First-principles data

Compound & Case & Method & Remark & Result \\
\hline
gas-phase reaction Al(MeCp)I2 → Al(MeCp)I + I & - & ωB97M(2)//PBE0-D3(BJ) & not checked against measurements & enthalpy change for the reaction at 298 K 315.4 kJ/mol \\
gas-phase reaction Ru(PF3)5 → Ru(PF3)4 + PF3 & - & CCSD(T)//PBE0-D3(BJ) & the same calculation in ωB97M-V missed its lab check & enthalpy change for the reaction at 298 K 179.4 kJ/mol \\
the gas-phase reaction GaMe2Cl + HF → GaMe2F + HCl & - & CCSD(T)//PBE0-D3(BJ) & - & ΔH(298 K) of reaction 27.7 kJ/mol \\
gas-phase reaction Al(dmap)Cl2 → Al(dmap)Cl + Cl & dmap: 1-dimethylamino-2-propoxide & ωB97M-V//PBE0-D3(BJ) & not checked against measurements & enthalpy change for the reaction at 298 K 539.2 kJ/mol \\
gas-phase abstraction reaction of HfCl₄ with SiCl₃ to give HfCl₃ and SiCl₄ & - & CCSD(T)//ωB97X-D3(BJ) & the same calculation in ωB97M-V missed its lab check on transition metals' reaction enthalpies; strong spin-orbit coupling is left out & molar reaction enthalpy ΔrH at T = 298 K 43.6 kJ/mol \\
gas-phase reaction Ti(OiPr)4 + HF → TiF(OiPr)3 + iPrOH & - & ωB97M-V//PBE0-D3(BJ) & not checked against measurements & ΔH(298 K) of reaction -43.9 kJ/mol; Gibbs free energy of reaction at 298 K and 1 bar -53 kJ/mol; Gibbs free energy of reaction at 500 K and 1 bar -62 kJ/mol; Gibbs free energy of reaction at 700 K and 1 bar -71 kJ/mol \\
the gas-phase reaction AlH2(acac) → AlH(CH3C(O)CHC(CH2)O) + H2 & acac: acetylacetonate & RPBE//PBE0-D3(BJ) & the same calculation in ωB97M-V missed its lab check & enthalpy change for the reaction at 298 K 105.7 kJ/mol \\
the gas-phase abstraction GaF3 + SiH3 → GaF2 + SiH3F & - & PW6B95-D3(BJ)//ωB97X-D3(BJ) & - & molar reaction enthalpy ΔrH at T = 298 K -121.1 kJ/mol \\